{"formula": "CmB12", "sg": "Fm-3m", "xc": "DFT (r2SCAN)", "V/N [Å³/atom]": 8.2}
{"formula": "hexagonal hafnia", "sg": "No. 194", "xc": "DFT (r2SCAN)", "net spin moment [μ_B/atom]": 0.00}
{"formula": "hexagonal AsBr3Cl2", "sg": "No. 194", "xc": "r²SCAN+D4", "net spin moment [μ_B/atom]": 0.00}
{"formula": "Rb2PdI5Br", "sg": "I4mm", "xc": "r²SCAN+rVV10", "net spin moment [μ_B/atom]": 0.00}
{"formula": "cubic IrTeI", "sg": "No. 216", "xc": "r²SCAN+rVV10", "enthalpy of formation [eV atom⁻¹]": -0.22}
{"formula": "tetragonal Fe3GeN", "sg": "No. 140", "xc": "DFT (r2SCAN)", "V/N [Å³/atom]": 11.2}
{"formula": "δ-lithium aluminum oxide", "xc": "hybrid DFT (HSE06)", "theoretical electronic band gap [eV]": 8.15}
{"formula": "monoclinic RhNaSi2O6", "sg": "No. 15", "xc": "r²SCAN+rVV10", "enthalpy of formation [eV atom⁻¹]": -2.39}